Computed values

* substitutional Ga on the Si site at the ZrSi2(010)/Si(001) interface, 1.69×10¹⁴ per cm²: r²SCAN (remark: the contact is strongly strained; a lone dopant may differ; an idealized interface; this method failed its lab check) energy relative to the main interface site (in place of Si, in the third atomic layer of ZrSi2) 0.01 eV, energy relative to the main interface site (in place of Si, in the interior of ZrSi2) -0.14 eV
* B substituting for Al, Ga or In at the In0.5Al0.5As/In0.5Ga0.5As(001) interface, 1.44×10¹⁴ per cm²: r²SCAN energy relative to the main interface site (in place of Al, in the first atomic layer of In0.5Al0.5As) 0.05 eV, energy relative to the main interface site (in place of In, in the interior of In0.5Al0.5As) 0.19 eV, energy relative to the main interface site (in place of Al, in the interior of In0.5Al0.5As) 0.09 eV
* Mg in place of Ga at the interface of Au(001) on GaAs(001), 1.56×10¹⁴ per cm²: HSE06 (remark: an idealized interface; the same calculation in r2SCAN failed its lab check on Si and Ge) energy relative to the main interface site (in place of Ga, in the interior of GaAs) 1.10 eV, energy relative to the main interface site (in place of Ga, in the third atomic layer of GaAs) 0.55 eV, energy relative to the main interface site (in place of Ga, in the first atomic layer of GaAs) 0.00 eV
* N in place of Si at the interface of WSi2(110) on Si(001), 1.12×10¹⁴ per cm²: HSE06 (remark: another sort of site lies lower; an idealized interface; the same calculation in r2SCAN failed its lab check) energy relative to the main interface site (in place of Si, in the third atomic layer of Si) 0.13 eV, energy relative to the main interface site (as an interstitial, in the interface) -1.00 eV, energy relative to the main interface site (in place of Si, in the first atomic layer of Si) 0.00 eV, energy relative to the main interface site (in place of Si, in the interior of WSi2) 3.43 eV
* Te_Ge at the GeO2/Ge(001) heterointerface, 1.55×10¹⁴ per cm²: r²SCAN (remark: energies inside the oxide are probably several eV too high; a lone dopant may differ; an idealized interface; this method failed its lab check) energy relative to the main interface site (in place of Ge, in the interior of GeO2) 2.35 eV, energy relative to the main interface site (in place of O, in the interior of GeO2) -0.20 eV
* substitutional Al on the Si site at the Sc3Si5(11-20)/Si(001) interface, 1.12×10¹⁴ per cm²: r²SCAN (remark: a nearly equal site gives another shift; an idealized interface; this method failed its lab check) energy relative to the main interface site (in place of Si, in the interior of Sc3Si5) -0.16 eV
* interstitial chlorine segregated at the HfSi2(010)/Si(001) interface, 1.69×10¹⁴ per cm²: r²SCAN (remark: another sort of site lies lower; the contact is strongly strained; a lone dopant may differ; an idealized interface; this method failed its lab check) energy relative to the main interface site (as an interstitial, in the interior of Si) 2.69 eV, energy relative to the main interface site (as an interstitial, in the interface) 0.00 eV, energy relative to the main interface site (in place of Si, in the second atomic layer of HfSi2) -0.34 eV, energy relative to the main interface site (in place of Si, in the interior of HfSi2) 0.78 eV, energy relative to the main interface site (as an interstitial, in the interior of HfSi2) 1.60 eV
* In in place of Si at the interface of C54-TiSi2(311) on Si(111), 1.3×10¹⁴ per cm²: r²SCAN (remark: the contact is strongly strained; an idealized interface; this method failed its lab check) energy relative to the main interface site (in place of Si, in the interior of Si) 1.37 eV, energy relative to the main interface site (in place of Si, in the sixth atomic layer of Si) 1.25 eV, energy relative to the main interface site (in place of Si, in the third atomic layer of Si) 0.76 eV, energy relative to the main interface site (in place of Si, in the second atomic layer of Si) 0.00 eV, energy relative to the main interface site (in place of Si, in the first atomic layer of Si) 0.00 eV, energy relative to the main interface site (in place of Si, in the interior of C54-TiSi2) 1.18 eV
* type-B NiSi2(111)/Si(111) contact with Y dopant on the interfacial Ni site, 1.95×10¹⁴ per cm²: HSE06 (remark: another sort of site lies lower; a lone dopant may differ; an idealized interface; the same calculation in r2SCAN failed its lab check) energy relative to the main interface site (as an interstitial, in the interface) -0.66 eV, energy relative to the main interface site (in place of Ni, in the second atomic layer of NiSi2) -0.02 eV, energy relative to the main interface site (in place of Ni, in the interior of NiSi2) 2.83 eV
* Si-site Ga at the interface of TiSi2(010) (C54 structure) with silicon (001), 1.35×10¹⁴ per cm²: r²SCAN (remark: the contact is strongly strained; an idealized interface; this method failed its lab check) energy relative to the main interface site (in place of Si, in the interior of Si) 1.18 eV, energy relative to the main interface site (in place of Si, in the seventh atomic layer of Si) 0.99 eV, energy relative to the main interface site (in place of Si, in the third atomic layer of Si) 0.38 eV, energy relative to the main interface site (in place of Si, in the second atomic layer of Si) 0.10 eV, energy relative to the main interface site (in place of Si, in the first atomic layer of Si) 0.00 eV, energy relative to the main interface site (in place of Si, in the interior of C54-TiSi2) 0.77 eV
* Br interstitial at the interface between Si0.5Ge0.5 and the Si(110) substrate, 1.19×10¹⁴ per cm²: r²SCAN (remark: another sort of site lies lower; the alloy is an ordered stand-in) energy relative to the main interface site (in place of Si, in the interior of Si0.5Ge0.5) -0.14 eV, energy relative to the main interface site (as an interstitial, in the interior of Si0.5Ge0.5) -0.02 eV
* Se in place of Ge or Si at the interface of NiSi0.5Ge0.5(10-1) on Si0.5Ge0.5(111), 1.88×10¹⁴ per cm²: r²SCAN (remark: an idealized interface; this method failed its lab check) energy relative to the main interface site (in place of Ge, in the interior of Si0.5Ge0.5) 2.55 eV, energy relative to the main interface site (in place of Si, in the interior of Si0.5Ge0.5) 2.62 eV, energy relative to the main interface site (in place of Si, in the sixth atomic layer of Si0.5Ge0.5) 2.56 eV, energy relative to the main interface site (in place of Ge, in the third atomic layer of Si0.5Ge0.5) 1.89 eV, energy relative to the main interface site (in place of Ge, in the first atomic layer of Si0.5Ge0.5) 1.42 eV, energy relative to the main interface site (in place of Ge, in the first atomic layer of NiSi0.5Ge0.5) 0.00 eV
* substitutional C on the Si site at the TiSi(101)/Si(001) interface, 1.69×10¹⁴ per cm²: r²SCAN (remark: another sort of site lies lower; a lone dopant may differ; an idealized interface; this method failed its lab check) energy relative to the main interface site (in place of Si, in the second atomic layer of TiSi) 0.15 eV, energy relative to the main interface site (as an interstitial, in the interface) -0.54 eV, energy relative to the main interface site (in place of Si, in the interior of TiSi) 0.62 eV, energy relative to the main interface site (as an interstitial, in the interior of TiSi) -0.38 eV
* In in place of Si at the interface of GaP on Si(001), 1.69×10¹⁴ per cm²: r²SCAN energy relative to the main interface site (in place of Si, in the interior of Si) 0.82 eV, energy relative to the main interface site (in place of Si, in the seventh atomic layer of Si) 0.82 eV, energy relative to the main interface site (in place of Si, in the third atomic layer of Si) 0.82 eV, energy relative to the main interface site (in place of Si, in the second atomic layer of Si) 0.75 eV, energy relative to the main interface site (in place of Si, in the first atomic layer of Si) 0.00 eV
* interstitial fluorine segregated at the TiGe2(010)/Ge(001) interface, 1.24×10¹⁴ per cm²: r²SCAN (remark: another sort of site lies lower; the contact is strongly strained; an idealized interface; this method failed its lab check) energy relative to the main interface site (as an interstitial, in the interior of Ge) 1.59 eV, energy relative to the main interface site (in place of Ge, in the first atomic layer of TiGe2) -0.59 eV, energy relative to the main interface site (as an interstitial, in the interface) 0.00 eV, energy relative to the main interface site (as an interstitial, in the interior of TiGe2) 1.35 eV, energy relative to the main interface site (in place of Ge, in the interior of TiGe2) 1.19 eV
* S in place of As at the interface of Al0.5Ga0.5As on GaAs(001), 1.56×10¹⁴ per cm²: HSE06 energy relative to the main interface site (in place of As, in the interior of GaAs) 0.16 eV, energy relative to the main interface site (in place of As, in the first atomic layer of GaAs) 0.08 eV, energy relative to the main interface site (in place of As, in the second atomic layer of Al0.5Ga0.5As) 0.00 eV, energy relative to the main interface site (in place of As, in the interior of Al0.5Ga0.5As) -0.01 eV
* Be in place of Ge or Si at the interface of Ge on Si(001), 1.69×10¹⁴ per cm²: r²SCAN energy relative to the main interface site (in place of Ge, in the second atomic layer of Ge) 0.00 eV, energy relative to the main interface site (in place of Ge, in the interior of Ge) -0.24 eV
* Si(001)/NiSi2(001) heterointerface with S atoms occupying Si sites, 1.69×10¹⁴ per cm²: r²SCAN (remark: a lone dopant may differ; an idealized interface; this method failed its lab check) energy relative to the main interface site (in place of Si, in the interior of Si) 0.61 eV, energy relative to the main interface site (in place of Si, in the seventh atomic layer of Si) 0.59 eV, energy relative to the main interface site (in place of Si, in the third atomic layer of Si) 0.19 eV, energy relative to the main interface site (in place of Si, in the interface) 0.17 eV, energy relative to the main interface site (in place of Si, in the first atomic layer of Si) 0.26 eV, energy relative to the main interface site (as an interstitial, in the interface) -0.03 eV
* O in place of N at the interface of In0.25Ga0.75N on GaN(0001), 2.85×10¹⁴ per cm²: HSE06 energy relative to the main interface site (in place of N, in the interior of GaN) 0.47 eV, energy relative to the main interface site (in place of N, in the first atomic layer of In0.25Ga0.75N) 0.00 eV, energy relative to the main interface site (in place of N, in the interior of In0.25Ga0.75N) -0.03 eV
* Ge in place of Al or In at the interface of In0.5Al0.5As on InP(001), 1.43×10¹⁴ per cm²: r²SCAN energy relative to the main interface site (in place of Al, in the interior of In0.5Al0.5As) 0.06 eV, energy relative to the main interface site (in place of In, in the interior of In0.5Al0.5As) 0.00 eV
* Ga in place of Si at the interface of SiO2 on Si(001), rough model, 1.69×10¹⁴ per cm²: r²SCAN (remark: energies inside the insulator are largely the cost of charging the slab; an idealized interface; this method failed its lab check) energy relative to the main interface site (in place of Si, in the interior of SiO2) 5.00 eV
* Si(111)/TiN(111) heterointerface with B atoms occupying Si sites, 1.95×10¹⁴ per cm²: HSE06 (remark: a lone dopant may differ; an idealized interface; the same calculation in r2SCAN failed its lab check) energy relative to the main interface site (in place of Si, in the interior of Si) 2.18 eV, energy relative to the main interface site (in place of Si, in the third atomic layer of Si) 0.85 eV, energy relative to the main interface site (in place of Si, in the second atomic layer of Si) 0.00 eV
* Si(001)/PtSi(001) heterointerface with Bi atoms occupying Si sites, 0.84×10¹⁴ per cm²: r²SCAN (remark: an idealized interface; this method failed its lab check) energy relative to the main interface site (in place of Si, in the interior of Si) 1.38 eV, energy relative to the main interface site (in place of Si, in the seventh atomic layer of Si) 1.16 eV, energy relative to the main interface site (in place of Si, in the third atomic layer of Si) 0.56 eV, energy relative to the main interface site (in place of Si, in the first atomic layer of Si) 0.00 eV, energy relative to the main interface site (in place of Si, in the interior of PtSi) 2.18 eV
* P in place of Ge or Si at the interface of SiO2 on Si0.75Ge0.25(001), 1.66×10¹⁴ per cm²: HSE06 (remark: a nearly equal site gives another shift; energies inside the oxide are probably several eV too high; an idealized interface; this method failed its lab check) energy relative to the main interface site (in place of Ge, in the interior of Si0.75Ge0.25) 0.04 eV, energy relative to the main interface site (in place of Si, in the second atomic layer of Si0.75Ge0.25) 0.00 eV, energy relative to the main interface site (in place of Ge, in the second atomic layer of Si0.75Ge0.25) -0.01 eV, energy relative to the main interface site (in place of Si, in the interior of SiO2) 4.37 eV
* C in place of Si at the interface of NiSi(100) on Si(111), 1.3×10¹⁴ per cm²: r²SCAN (remark: another sort of site lies lower; the contact is strongly strained; an idealized interface; this method failed its lab check) energy relative to the main interface site (in place of Si, in the interior of Si) 0.33 eV, energy relative to the main interface site (in place of Si, in the sixth atomic layer of Si) 0.26 eV, energy relative to the main interface site (in place of Si, in the third atomic layer of Si) 0.17 eV, energy relative to the main interface site (in place of Si, in the second atomic layer of Si) 0.00 eV, energy relative to the main interface site (in place of Si, in the first atomic layer of Si) 0.16 eV, energy relative to the main interface site (as an interstitial, in the interface) -0.24 eV
* substitutional Sb on Ge or Si sites at the Si/Si0.75Ge0.25(001) heterointerface, 1.66×10¹⁴ per cm²: r²SCAN (remark: the alloy is an ordered stand-in) energy relative to the main interface site (in place of Si, in the first atomic layer of Si0.75Ge0.25) 0.03 eV, energy relative to the main interface site (in place of Si, in the second atomic layer of Si) 0.01 eV, energy relative to the main interface site (in place of Si, in the interior of Si) 0.01 eV
* Be in place of Ge or Si at the interface of Si0.5Ge0.5 on Ge(001), 1.55×10¹⁴ per cm²: HSE06 (remark: the alloy is an ordered stand-in) energy relative to the main interface site (in place of Ge, in the interior of Ge) -0.08 eV, energy relative to the main interface site (in place of Ge, in the third atomic layer of Ge) 0.00 eV, energy relative to the main interface site (in place of Ge, in the second atomic layer of Ge) 0.04 eV, energy relative to the main interface site (in place of Si, in the interior of Si0.5Ge0.5) 0.49 eV
* P in place of Si at the interface of NiSi(101) on Si(111), 1.95×10¹⁴ per cm²: HSE06 (remark: an idealized interface; the same calculation in r2SCAN failed its lab check) energy relative to the main interface site (in place of Si, in the interior of Si) 1.39 eV, energy relative to the main interface site (in place of Si, in the third atomic layer of Si) 1.10 eV, energy relative to the main interface site (in place of Si, in the first atomic layer of NiSi) 0.00 eV, energy relative to the main interface site (in place of Si, in the interior of NiSi) 1.11 eV
* Cl_i at the In0.25Ga0.75As/GaAs(001) heterointerface, 1.56×10¹⁴ per cm²: r²SCAN energy relative to the main interface site (as an interstitial, in the interior of GaAs) 0.46 eV, energy relative to the main interface site (as an interstitial, in the interface) 0.00 eV, energy relative to the main interface site (as an interstitial, in the interior of In0.25Ga0.75As) -0.07 eV
* interfacial Ir_Ni in NiSi(010)/Si(001), 1.69×10¹⁴ per cm²: HSE06 (remark: an idealized interface; the same calculation in r2SCAN failed its lab check) energy relative to the main interface site (in place of Ni, in the second atomic layer of NiSi) 0.00 eV, energy relative to the main interface site (in place of Ni, in the interior of NiSi) 0.45 eV
* interstitial Cl at the C49-TiSi2(131)/Si(111) interface, 1.3×10¹⁴ per cm²: HSE06 (remark: another sort of site lies lower; a lone dopant may differ; an idealized interface; the same calculation in r2SCAN failed its lab check) energy relative to the main interface site (as an interstitial, in the interior of Si) 2.36 eV, energy relative to the main interface site (as an interstitial, in the interface) 0.00 eV, energy relative to the main interface site (in place of Si, in the first atomic layer of C49-TiSi2) -0.06 eV, energy relative to the main interface site (as an interstitial, in the interior of C49-TiSi2) 5.67 eV
* Al- or Ga-site Be at the AlN-on-GaN(0001) interface, 2.85×10¹⁴ per cm²: r²SCAN energy relative to the main interface site (in place of Ga, in the interior of GaN) 0.04 eV, energy relative to the main interface site (in place of Ga, in the fifth atomic layer of GaN) 0.01 eV, energy relative to the main interface site (in place of Ga, in the third atomic layer of GaN) 0.00 eV, energy relative to the main interface site (in place of Ga, in the first atomic layer of GaN) 0.02 eV, energy relative to the main interface site (in place of Al, in the second atomic layer of AlN) 0.21 eV, energy relative to the main interface site (in place of Al, in the interior of AlN) 0.43 eV